Calculated properties

Formula	Space group	System	Method	Ionization potential (IP) [eV]
Ge	P43212	(100) surface, 11.9 Å film, hydrogen-capped	r2SCAN meta-GGA	5.1